Calculated properties

scandium oxide (Sc₂O₃) in R3̄c, P_O center by r2SCAN, against HSE06's band edges -> peak of the defect's emission 2.54 eV, defect's classical barrier to capture 2.08 eV
tungsten aluminum silicide (W₂AlSi₃) in P4mm, (001) facet by the study of adsorption in HSE06 (starting from r2SCAN's structures) -> adsorption energy of O by HSE06 -1.084 eV